{"formula": "β-Ga2O3", "sg": "C2/m", "case": "N on O's site next to S on O's site, charge 0, spin 1/2, on the O site with 3 Ga at a mean 1.91 Å and the O site with 3 Ga at a mean 1.87 Å, about C1 symmetry, nucleus: Ga with 4 O at 1.83 to 1.86 Å, 3.29 Å from the atom with the most spin", "xc": "HSE06", "remark": "this charge is never the stable one; the isotropic part lacks core polarization", "principal ⁶⁹Ga hyperfine value (smallest in size) [MHz]": -7.47, "principal ⁶⁹Ga hyperfine value (middle in size) [MHz]": -8.55, "principal ⁶⁹Ga hyperfine value (largest in size) [MHz]": -8.76}